a bilayer of GaSe-type GaInS2 (S-In-Ga-S from the bottom) on GaSe-type GaInS2 (S-Ga-In-S from the bottom) midway between AbbA BccB and AbbA CaaC stacking, sites lettered from the bottom, anions in capitals; r²SCAN+rVV10 (remark: not checked against measurements); energy relative to AbbA BccB stacking 14.37 meV per unit cell; interlayer spacing between the facing atomic planes 3.205 Å